Calculated properties

formula & symmetry & case & theory & result \\
\hline
Al4P2AsSb & P3m1 & (11-20) surface, 6.0 Å film & DFT-HSE06 & calculated smallest direct gap 1.353 eV \\
ordered In0.5Ga0.25Al0.25Sb & P-4m2, no. 115 & neutral Ga-on-In antisite, 32-atom supercell, referenced to the pure elements & DFT-PBEsol & defect formation energy -0.06 eV \\